Calculated properties

[PBEsol] Mg6SnSb (space group Amm2, no. 38): heat of formation = -0.11 eV atom⁻¹
[PBEsol] AgAu2N (space group P4/mmm, no. 123): cell length a = 4.186 Å, unit-cell parameter c = 4.331 Å, ρ_calc = 11.29 g/cm3, mean NN distance = 2.111 Å
[MACE-MPA-0 (machine-learned potential)] WRu3O8 (space group Cmmm, no. 65) (remark: without LO-TO splitting): ω_max(Γ) = 605 1/cm
[Tersoff (force field)] Ge5Si (space group Imm2), -3% uniaxial strain along [100], other dimensions held: frequency of the lowest Γ-point optical mode (negative values denote imaginary frequencies) = 135.7 1/cm
[PBE] divanadium pentasulfide (space group I4/mmm, no. 139): mean atomic volume = 29.3 Å³ per atom
[PBEsol] BaSrTi2O6 (space group Pmm2): mean atomic volume = 12.3 Å³ per atom
[r2SCAN] MgMn4O5 (space group P3m1, no. 156): total magnetic moment per atom = 0.00 μB/atom
[PBEsol] Ni2GeSi (space group P2_1/m, no. 11), -2% biaxial strain in the (001) plane: mean atomic volume = 12.2 Å³ per atom
[PET-MAD-S 1.6 (machine-learned potential)] SiGe (space group Fmmm, no. 69): frequency of the lowest Γ-point optical mode (negative values denote imaginary frequencies) = 126.7 1/cm
[r2SCAN] Ge3As4 (space group I-43d), -1.6% biaxial strain in the (001) plane: calculated VBM–CBM gap = 0.00 eV
[revPBE] SnGeTe2, sheet, +1% biaxial strain in its plane: hole effective mass (harmonic mean over directions) = 0.106 m0
[r2SCAN] Ga3Al3As5Sb (space group P3m1, no. 156), +1% biaxial strain in the (0001) plane: energy relative to the unstrained structure = 2.356 meV per atom, mean biaxial stress (tension positive) = 1.560 GPa
[PBEsol] AlGe2TaO6 (space group P4/mmm, no. 123), at 10 GPa: calculated minimum direct band gap = 1.171 eV
[PET-OMAD-S (machine-learned potential)] stannite Cu2CdGeSe4 (space group I-42m), +0.75% biaxial strain in the (110) plane: energy relative to the unstrained structure = 0.829 meV per atom, mean biaxial stress (tension positive) = 0.775 GPa
[MS2] Sn4Si3C (space group P3m1, no. 156): mean atomic volume = 24.5 Å³ per atom
[PBEsol] Na3SbO3 (space group I-43m, no. 217), at 9 GPa: mean atomic volume = 13.1 Å³ per atom